Simulation summary

Cl12 Ni1 Ta2 (space group #2) | PBEsol (remark: doubtful) | effective mass of electrons: 4.00 m0
Zn4C (space group Pm-3m) | PBEsol | N(E) within ~0.2 eV of EF: 0.318 states/eV per atom | G_VRH: 10.28 GPa | E_Hill: 29.75 GPa | c11: 96.49 GPa | c12: 92.10 GPa | c44: 24.74 GPa
Ag1 Al5 Ni1 Rh1 (space group #156) | LDA | N(E) within ~0.2 eV of EF: 0.247 states/eV per atom
O3-type NaCoO2, +0.5% uniaxial strain along [1-100] | PBEsol (remark: doubtful) | one-third of the trace of the high-frequency dielectric tensor: 8.211 | long-wavelength index of refraction (isotropic average): 2.865
Mo1 Pt4 Ta1 (space group #47) | r²SCAN | ΔHf: -0.59 eV/atom
LaRuVSi2 (space group I-4m2) | PET-OMat-S (machine-learned potential) (remark: without LO-TO splitting) | ω_max(Γ): 367 1/cm
Hg4 Mg1 S1 Se4 (space group #160) | HSE06 | calculated smallest valence-to-conduction band gap at the same k-point: 0.301 eV
Co3 Ni6 Pd1 Sn2 (space group #164) | PBEsol | D_calc: 9.836 g cm⁻³ | mean NN distance: 2.464 angstrom | a: 4.104 angstrom | lattice parameter c: 10.10 angstrom | average first-shell bond length around the Co site: 2.658 angstrom